Calculated properties

Formula	Space group	Method	Energy per atom referenced to the R-3c structure [meV per atom]
LiNbO3 (lithium niobate)	C2/m	LDA	44.52